Computed values

| formula | symmetry | case | functional | remark | ⁹¹Zr quadrupole coupling constant CQ [MHz] |
|---|---|---|---|---|---|
| monoclinic zirconium(IV) oxide | P2₁/c, No. 14 | rhodium replacing zirconium (Rh(Zr)), charge +2, spin 3/2, about C1 symmetry, nucleus: Zr with 7 O at 2.03 to 2.29 Å, 3.8 Å from the atom with the most spin | r²SCAN on HSE06 geometries | not checked against measurements; a lower, rearranged state exists | -42.8 |